Calculated properties

When an ordered alloy with Y on 1 of 16 W sites in W (Im-3m) (neutral W15Y cell of symmetry Pm-3m, in tension along [100], other stresses relaxed) is calculated with DFT-r2SCAN, the interatomic distance for the most elongated W–W neighbor pair under 12.5% tensile strain is 3.752 angstrom, the interatomic distance for the most elongated W–W neighbor pair under 15% tensile strain is 3.881 angstrom and the interatomic distance for the most elongated W–W neighbor pair under 17.5% tensile strain is 4.014 angstrom.